| formula | system | theory | remark | result |
|---|---|---|---|---|
| amorphous GaZnO_x (Ga/Zn = 2/1) | Ga atom (bonded to 4 O; 3.85 Å from the defect) at interstitial H (charge +1; as a hydroxyl; nearest metals Zn at 2.3 Å, Ga at 2.4 Å, Zn at 2.8 Å, Ga at 3.0 Å and Ga at 3.1 Å) | LAK on r2SCAN geometries | such values missed their lab check; a learned potential made the glass | ⁷¹Ga QCC (C_Q) -10.2 MHz |
| amorphous In-Ga-Zn-O (In:Ga:Zn = 1:4:1) | Ga atom (bonded to 4 O at 1.81 to 1.90 Å) (the 2nd highest in coupling of 3 such), pristine structure from quench run 6 | LAK on r2SCAN geometries | such values missed their lab check; a learned potential made the glass; the sign means little, as η is near 1 | ⁷¹Ga QCC (C_Q) 13.8 MHz |
| amorphous In-Ga oxide (In:Ga = 1:2) | Ga atom (bonded to 6 O at 1.89 to 2.08 Å), defect-free, quenched sample 8 | r2SCAN with semicore states | such values missed their lab check; a learned potential made the glass; the sign means little, as η is near 1 | ⁷¹Ga QCC (C_Q) -11.2 MHz |
| Ga₂O₃ (amorphous) | Ga atom (bonded to 4 O; 3.01 Å from the defect) at interstitial H (charge +1; as a hydroxyl; nearest metals Ga at 2.3 Å, Ga at 2.4 Å, Ga at 2.7 Å, Ga at 2.7 Å and Ga at 3.0 Å) | r²SCAN | such values missed their lab check; a learned potential made the glass | ⁷¹Ga QCC (C_Q) 12.2 MHz; EFG asymmetry parameter η 0.77 |
| amorphous InGaO_x (In/Ga = 1/1) | Ga atom (with a share of the trapped electrons; neighbours O at 1.84, 1.94 and 2.02 Å; nearest metal In at 2.79 Å; 4.09 Å from the defect) at an O vacancy holding one H (charge -1; as H on metal; the missing O was bonded to 1 In and 2 Ga; nearest metals Ga at 1.7 Å, In at 2.0 Å, Ga at 3.0 Å, Ga at 3.5 Å and Ga at 3.5 Å) | r²SCAN | such values missed their lab check; a learned potential made the glass; it may ionize in a larger cell; metals trap two of the electrons, and in HSE06 such forms are almost never as stable as charge +1; includes a lasting rearrangement of the glass | ⁷¹Ga QCC (C_Q) -22.2 MHz; EFG asymmetry parameter η 0.87 |
| amorphous InGaO_x (In/Ga = 1/5) | Ga atom (bonded to 4 O; 3.67 Å from the defect) at an O vacancy holding two H (charge 0; as two H on metals; the missing O was bonded to 3 Ga; nearest metals Ga at 1.9 Å, Ga at 1.9 Å, Ga at 2.1 Å, Ga at 3.1 Å and Ga at 3.6 Å) | r²SCAN | such values missed their lab check; a learned potential made the glass | ⁷¹Ga QCC (C_Q) 11.3 MHz; EFG asymmetry parameter η 0.05 |
| amorphous GaZnO_x (Ga/Zn = 1/1) | Ga atom (with a share of the trapped electrons; neighbours O at 1.93, 1.93 and 1.96 Å; nearest metal Zn at 2.38 Å; 4.32 Å from the defect) at interstitial H (charge -1; as a hydroxyl; nearest metals Ga at 2.3 Å, Zn at 2.4 Å, Zn at 2.6 Å, Zn at 2.7 Å and Zn at 2.9 Å) | HSE06 on r2SCAN geometries | such values missed their lab check; a learned potential made the glass; metals trap two of the electrons | ⁷¹Ga QCC (C_Q) -26.9 MHz; EFG asymmetry parameter η 0.69 |
| amorphous GaZnO_x (Ga/Zn = 5/1) | Ga atom (bonded to 4 O at 1.81 to 1.85 Å) (the 3rd highest in coupling of 3 such), pristine structure from quench run 6 | r2SCAN with semicore states | such values missed their lab check; a learned potential made the glass | ⁷¹Ga QCC (C_Q) -15.8 MHz |
| amorphous In-Ga-Zn-O (In:Ga:Zn = 1:2:1) | Ga atom (bonded to 4 O; to 5 O without the defect; 2.28 Å from the defect) at an O vacancy (charge +2; the missing O was bonded to 1 In, 2 Ga and 1 Zn; nearest metals In at 2.2 Å, Ga at 2.3 Å, Ga at 2.3 Å, Zn at 2.4 Å and Ga at 3.2 Å) | HSE06 on r2SCAN geometries | such values missed their lab check; a learned potential made the glass; includes a lasting rearrangement of the glass | ⁷¹Ga QCC (C_Q) -10.4 MHz |
| amorphous In-Ga-Zn oxide (In:Ga:Zn = 10:1:1) | Ga atom (bonded to 4 O at 1.80 to 1.87 Å), defect-free, quenched sample 6 | LAK on r2SCAN geometries | such values missed their lab check; a learned potential made the glass | ⁷¹Ga QCC (C_Q) 15.4 MHz |
| amorphous InGaO_x (In/Ga = 2/1) | Ga atom (bonded to 5 O at 1.84 to 2.16 Å), pristine structure from quench run 3 | r2SCAN with semicore states | such values missed their lab check; a learned potential made the glass | ⁷¹Ga QCC (C_Q) -28.7 MHz |
| amorphous In-Ga-Zn-O (In:Ga:Zn = 5:1:6) | Ga atom (bonded to 4 O; 3.90 Å from the defect) at an O vacancy (charge 0; the missing O was bonded to 1 In and 3 Zn; nearest metals In at 1.8 Å, Zn at 1.9 Å, Zn at 2.1 Å, Zn at 2.7 Å and Zn at 3.7 Å) | HSE06 on r2SCAN geometries | such values missed their lab check; a learned potential made the glass; the sign means little, as η is near 1 | ⁷¹Ga QCC (C_Q) -18.4 MHz |
| amorphous In-Ga-Zn-O (In:Ga:Zn = 1:3:2) | Ga atom (bonded to 4 O; 1.86 Å from the defect) at an O vacancy (charge +2; the missing O was bonded to 3 Ga; nearest metals Ga at 1.9 Å, Ga at 2.1 Å, Ga at 2.4 Å, Ga at 3.3 Å and Ga at 3.3 Å) | r²SCAN | such values missed their lab check; a learned potential made the glass; includes a lasting rearrangement of the glass | ⁷¹Ga QCC (C_Q) 26.7 MHz; EFG asymmetry parameter η 0.59 |
| amorphous In-Ga-Zn-O (In:Ga:Zn = 2:3:1) | Ga atom (bonded to 5 O; to 4 O without the defect; 3.67 Å from the defect) at interstitial H (charge -1; as H on metal; nearest metals Zn at 1.6 Å, Ga at 1.7 Å, Ga at 3.2 Å, Ga at 3.5 Å and Zn at 3.6 Å) | LAK on r2SCAN geometries | such values missed their lab check; a learned potential made the glass; usually not the lowest form at this charge | ⁷¹Ga QCC (C_Q) -10.5 MHz |
| amorphous In-Ga-Zn-O (In:Ga:Zn = 3:1:1) | Ga atom (with a share of the trapped electrons; neighbours O at 1.88, 1.90 and 1.96 Å; nearest metal In at 2.71 Å; 1.75 Å from the defect) at an O vacancy with one H 2.7 Å away (charge -1; as H on metal; the missing O was bonded to 2 In and 1 Ga; the metals nearest to the vacant site are In at 1.5 Å, Ga at 1.7 Å, In at 2.9 Å, Zn at 3.2 Å and In at 3.3 Å) | HSE06 on r2SCAN geometries | such values missed their lab check; a learned potential made the glass; metals trap two of the electrons, and in HSE06 such forms are almost never as stable as charge +1; includes a lasting rearrangement of the glass | ⁷¹Ga QCC (C_Q) -10.3 MHz; EFG asymmetry parameter η 0.22 |
| amorphous GaZnO_x (Ga/Zn = 1/2) | Ga atom (with a share of the trapped electrons; neighbours O at 1.83, 1.91 and 1.91 Å; nearest metal Ga at 2.52 Å; 1.5 Å from the defect) at an O vacancy with one H 2.8 Å away (charge -1; as H on metal; the missing O was bonded to 3 Ga; the metals nearest to the vacant site are Ga at 1.5 Å, Ga at 1.6 Å, Ga at 2.5 Å, Zn at 3.3 Å and Zn at 3.7 Å) | HSE06 on r2SCAN geometries | such values missed their lab check; a learned potential made the glass; metals trap two of the electrons, and in HSE06 such forms are almost never as stable as charge +1 | ⁷¹Ga QCC (C_Q) -27.0 MHz; EFG asymmetry parameter η 0.74 |
| amorphous In-Ga-Zn-O (In:Ga:Zn = 3:2:1) | Ga atom (bonded to 4 O; 3.12 Å from the defect) at an O vacancy with one H 3.5 Å away (charge -1; as H on metal; the missing O was bonded to 1 Ga and 3 Zn; the metals nearest to the vacant site are Zn at 1.5 Å, Ga at 1.7 Å, Zn at 2.0 Å, In at 3.3 Å and Ga at 3.5 Å) | HSE06 on r2SCAN geometries | such values missed their lab check; a learned potential made the glass; metals trap two of the electrons, and in HSE06 such forms are almost never as stable as charge +1 | ⁷¹Ga QCC (C_Q) 13.1 MHz |
| amorphous In-Ga-Zn-O (In:Ga:Zn = 2:1:3) | Ga atom (bonded to 4 O; 3.15 Å from the defect) at an O vacancy holding one H (charge -1; as H on metal; the missing O was bonded to 2 In, 1 Ga and 1 Zn; nearest metals In at 2.0 Å, In at 2.2 Å, Zn at 2.5 Å, Ga at 3.0 Å and Zn at 3.1 Å) | HSE06 on r2SCAN geometries | such values missed their lab check; a learned potential made the glass; metals trap two of the electrons, and in HSE06 such forms are almost never as stable as charge +1 | ⁷¹Ga QCC (C_Q) 19.7 MHz |
| amorphous In-Ga-Zn-O (In:Ga:Zn = 1:3:6) | Ga atom (bonded to 4 O; 3.45 Å from the defect) at an O vacancy holding one H (charge -1; as H on metal; the missing O was bonded to 2 Ga and 2 Zn; nearest metals Zn at 1.8 Å, Zn at 2.2 Å, Ga at 2.7 Å, Ga at 3.1 Å and Ga at 3.4 Å) | LAK on r2SCAN geometries | such values missed their lab check; a learned potential made the glass; it may ionize in a larger cell; metals trap two of the electrons, and in HSE06 such forms are almost never as stable as charge +1 | ⁷¹Ga QCC (C_Q) 18.5 MHz |